{"compound": "polar dissociation of an isolated InH2(NH2) molecule to InH(NH2)⁺ and H⁻ by electron impact", "method": "PBE0-D3(BJ)//ωB97X-D3(BJ)", "remark": "not checked against measurements; a structure keeps a stray imaginary mode", "thermochemical threshold at 0 K [eV]": 8.98}